First-principles data

Calculations on the Zr adatom on the Al/Zr-terminated (111) surface of Cu3Au-type Zr₃Al (ideal cut) with PBEsol (remark: not checked against measurements) yield an effective formation energy for the stoichiometric composition of the bulk at 300 °C, relative to that bulk of 1.08 eV.

Calculations on Ni_Si-V_Si pair in trinickel silicide (No. 221) with r2SCAN (remark: this method missed its lab check on diffusion in compounds; uses lower magnetic states in which it wasn't relaxed) yield an effective E_f of the defect in stoichiometric material at 300 °C of 2.95 eV.

With PBEsol, we obtain for the Al adatom on Li-terminated L12 Al3Li(100) (top atoms shifted to the lowest form found in the cut's own cell) (remark: not checked against measurements; its lowest form is Al on Li's site plus Li adatom; this form of the face wouldn't be stable in equilibrium) an effective formation energy for the stoichiometric composition of the bulk at 300 °C, relative to that bulk of 0.20 eV.

With RPBE, we obtain for the Al adatom on Al/Lu-terminated C15 Al2Lu(110) (ideal cut, lowest-energy termination) (remark: not checked against measurements; this ideal face wouldn't be stable in equilibrium) an effective formation energy for the stoichiometric composition of the bulk at 300 °C, relative to that bulk of -0.09 eV.

With r2SCAN, we obtain for the Si adatom on Si/Ti-terminated FeB-type TiSi(001) (ideal cut, lowest-energy termination) (remark: not checked against measurements; this ideal face wouldn't be stable in equilibrium) an effective formation energy for the stoichiometric composition of the bulk at 300 °C, relative to that bulk of -0.01 eV.

Calculations on the Si adatom on Si-terminated I4/mmm Pt2Si(001) (ideal cut, lowest-energy termination) with RPBE (remark: not checked against measurements; this ideal face wouldn't be stable in equilibrium) yield an effective formation energy for the stoichiometric composition of the bulk at 300 °C, relative to that bulk of 1.81 eV.

With RPBE, we obtain for interstitial Pt in PtAl (P213) (remark: not checked against measurements) an effective E_f of the defect in stoichiometric material at 300 °C of 3.69 eV.

With r2SCAN, we obtain for the Al vacancy on Al-terminated Cmmm Al2Ti(001) (ideal cut, lowest-energy termination, with the a axis shorter than b) (remark: not checked against measurements; uses lower magnetic states in which it wasn't relaxed; this ideal face wouldn't be stable in equilibrium) an effective formation energy for the stoichiometric composition of the bulk at 300 °C, relative to that bulk of 0.55 eV.

With RPBE, we obtain for the Al adatom on Al-terminated θ-CuAl2(211) (ideal cut, lowest-energy termination) (remark: not checked against measurements; this ideal face wouldn't be stable in equilibrium) an effective formation energy for the stoichiometric composition of the bulk at 300 °C, relative to that bulk of 0.18 eV.

Calculations on the zirconium self-interstitial in zirconium trialuminide (No. 139) (D023 structure) with PBEsol (remark: not checked against measurements; its lowest form is Zr on Al's site plus Al interstitial) yield an effective E_f of the defect in stoichiometric material at 300 °C of 3.75 eV and a binding energy Eb (energy cost of separating the pair) for Zr on Al's site and Al interstitial of 0.20 eV.

With RPBE, we obtain for an adsorbed Al atom on the Al termination of D0_22-ordered Al₃Ti(101) (ideal cut, lowest-energy termination) (remark: not checked against measurements; uses lower magnetic states in which it wasn't relaxed) an effective formation energy for the stoichiometric composition of the bulk at 300 °C, relative to that bulk of 0.61 eV.

With PBEsol, we obtain for the Si adatom on Si-terminated C40 VSi2(10-11) (top atoms shifted to the lowest form found in the cut's own cell) (remark: not checked against measurements; uses lower magnetic states in which it wasn't relaxed; this form of the face wouldn't be stable in equilibrium) an effective formation energy for the stoichiometric composition of the bulk at 300 °C, relative to that bulk of 0.02 eV.

Calculations on the aluminum self-interstitial in Al₃Y intermetallic (No. 194) with PBEsol (remark: not checked against measurements) yield an effective E_f of the defect in stoichiometric material at 300 °C of 3.28 eV.

Calculations on interstitial Ca in Al2Ca (Fd-3m) with RPBE (remark: not checked against measurements; its lowest form is Ca on Al's site plus Al interstitial) yield an effective E_f of the defect in stoichiometric material at 300 °C of 3.84 eV and a binding energy Eb (energy cost of separating the pair) for Ca on Al's site and Al interstitial of 0.61 eV.

With PBEsol, we obtain for the tantalum adatom on the silicon/tantalum-terminated (11-20) face of C40-type TaSi₂ (ideal cut, lowest-energy termination) (remark: not checked against measurements; this ideal face wouldn't be stable in equilibrium) an effective formation energy for the stoichiometric composition of the bulk at 300 °C, relative to that bulk of 1.13 eV.

With RPBE, we obtain for V_Zr at the Si/Zr-terminated C49 ZrSi₂(001) surface (ideal cut) (remark: not checked against measurements; its lowest form is Si vacancy plus Si on Zr's site; a lower form of the defect may exist; this ideal face wouldn't be stable in equilibrium) an effective formation energy for the stoichiometric composition of the bulk at 300 °C, relative to that bulk of 0.37 eV.

With RPBE, we obtain for an isolated Ca adatom on I4/mmm-phase Al₄Ca(112) with Al surface termination (ideal cut, lowest-energy termination) (remark: not checked against measurements) an effective formation energy for the stoichiometric composition of the bulk at 300 °C, relative to that bulk of 1.07 eV.

With RPBE, we obtain for the Si vacancy on Si-terminated MnP-type RhSi(011) (ideal cut, lowest-energy termination) (remark: not checked against measurements) an effective formation energy for the stoichiometric composition of the bulk at 300 °C, relative to that bulk of 1.16 eV.

Calculations on the Si vacancy on Si-terminated fluorite NiSi2(311) (ideal cut, lowest-energy termination) with RPBE (remark: not checked against measurements; which defect holds an off-stoichiometry is unsure; a lower form of the defect may exist; this ideal face wouldn't be stable in equilibrium) yield an effective formation energy for the stoichiometric composition of the bulk at 300 °C, relative to that bulk of -0.09 eV.

Calculations on Nb_ad on Al-terminated D0_22-Al₃Nb(001) (ideal cut, lowest-energy termination) with PBEsol (remark: not checked against measurements; its lowest form is Nb on Al's site plus Al adatom; this ideal face wouldn't be stable in equilibrium) yield an effective formation energy for the stoichiometric composition of the bulk at 300 °C, relative to that bulk of 1.23 eV.

With PBEsol, we obtain for the Si adatom on Rh-terminated Pnma Rh2Si(100) (ideal cut, lowest-energy termination) (remark: not checked against measurements) an effective formation energy for the stoichiometric composition of the bulk at 300 °C, relative to that bulk of 1.29 eV.

Calculations on the Ti adatom on a C54 TiSi₂(111) slab terminated by Si atoms (ideal cut, with a the shortest axis and c the longest) with RPBE (remark: not checked against measurements; uses lower magnetic states in which it wasn't relaxed; another, rearranged cut of this plane is lower) yield an effective formation energy for the stoichiometric composition of the bulk at 300 °C, relative to that bulk of 1.25 eV.

Calculations on an adatom of silicon on the Si-terminated (001) facet of LaSi₂ in the ThSi₂ structure (ideal cut, lowest-energy termination) with PBEsol (remark: not checked against measurements; this ideal face wouldn't be stable in equilibrium) yield an effective formation energy for the stoichiometric composition of the bulk at 300 °C, relative to that bulk of -0.42 eV.

With PBEsol, we obtain for V_Cu-V_Al divacancy in Cu₂Al₃ intermetallic (No. 164) (remark: the same calculation in r2SCAN missed its lab check on diffusion in compounds; its lowest form is 2 × Cu vacancy plus Cu on Al's site) an effective E_f of the defect in stoichiometric material at 300 °C of 0.37 eV.